formula; symmetry; system; method; result
VMoRu (100) surface; P4/nmm; slab thickness = 6.0 Å; HSEsol; vacuum work function 3.89 eV
K2MgH4 (001) surface; I4/mmm; slab thickness = 20.1 Å; HSE06; calculated band gap 3.57 eV
tetragonal perovskite SnTiO3; P4mm; -; PBEsol; "strong-absorption edge at α = 10 × 10⁴ cm⁻¹ 2.383 eV; reflectance at 589 nm 28.54 %; refractive index n (λ = 589 nm) 3.293; extinction coefficient at 589 nm 0.055; refractive index n (λ = 193 nm) 2.544; extinction coefficient at 193 nm 2.164"
LaLu2AlO6; Pmn21; -; SevenNet-0 (machine-learned potential); "Voigt–Reuss–Hill shear modulus 48.10 GPa; Young's modulus (Voigt–Reuss–Hill average) 128.5 GPa; ν_VRH 0.336; longitudinal wave speed cL in a polycrystal 5.035 km s⁻¹; vt (polycrystal) 2.502 km s⁻¹; θD^el 353.5 K"